compound; symmetry; system; theory; remark; lattice thermal conductivity κL at 200 K [W/(m·K)]; lattice thermal conductivity κL at 400 K [W/(m·K)]; lattice thermal conductivity κL at 600 K [W/(m·K)]
zinc(II) oxide; -; beryllium atom occupying a zinc lattice site (Be(Zn)), charge state 0, defect concentration 1×10²⁰ cm⁻³, orientational average; r2SCAN + T-matrix and Boltzmann transport; this method missed its lab check; 59.8; 28.2; 17.8
germanium; -; calcium substitutional (Ca(Ge)), q = -2, Ca relaxed off-site to a vacancy–interstitial-like geometry, no electron–phonon scattering, defect density 1e20 cm⁻³; HSE06 (partly with r2SCAN force constants) + T-matrix and Boltzmann transport; "the same calculation in r2SCAN missed its lab check on dopants that give free carriers; from a small supercell, whose images affect the defect strongly"; 34.2; 21.5; 16.2
silicon; -; manganese substitutional (Mn(Si)), charge q = 0, 2S = 3, n_def = 1×10²⁰ cm⁻³; HSE06 (partly with r2SCAN force constants) + T-matrix and Boltzmann transport; "the same calculation in r2SCAN missed its lab check; leaves out scattering by the defect's spin or reorientation; rough, as its electronic state depends on the k-points"; 57.0; 38.3; 29.5
4H-SiC; P63mc; Fe on Si's site, 4H polytype, hexagonal (h) Si site, neutral, 1e20 defects/cm³, averaged over directions; PBEsol (partly with r2SCAN force constants) + T-matrix and Boltzmann transport; "the same calculation in r2SCAN missed its lab check; from a small supercell, whose images affect the defect strongly"; 426; 167; 109
α-aluminium oxide; -; vanadium atom occupying an aluminum lattice site, 1 × 10^20 defects per cm^3, each with charge -1 and 3 unpaired electrons, no scattering by free carriers, mean over crystal directions; HSE06 (partly with r2SCAN force constants) + T-matrix and Boltzmann transport; "the same calculation in r2SCAN missed its lab check on dopants that give free carriers; the defect's scattering is probably a little low; leaves out scattering by the defect's spin or reorientation"; 59.5; 23.6; 15.4
zinc-blende InP; F-43m; Bi on P's site, neutral, 1e20 defects/cm³; r2SCAN + T-matrix and Boltzmann transport; this method missed its lab check; 29.6; 17.4; 12.2
cubic carbon; Fd-3m; zinc interstitial defect (Zn(i)), q = +2, defect density 1×10²⁰ cm⁻³, without phonon-carrier scattering; HSE06 (partly with r2SCAN force constants) + T-matrix and Boltzmann transport; "the same calculation in r2SCAN missed its lab check on dopants that give free carriers; may not be converged in the phonon mesh; from a small supercell, whose images affect the defect strongly"; 522; 341; 324
MgO; Fm-3m; Sb on Mg's site, charge +1, no free-carrier scattering, 1e20 defects/cm³; PBEsol (partly with r2SCAN force constants) + T-matrix and Boltzmann transport; "the same calculation in r2SCAN missed its lab check on dopants that give free carriers; the defect's scattering is probably a little low"; 49.5; 28.3; 19.3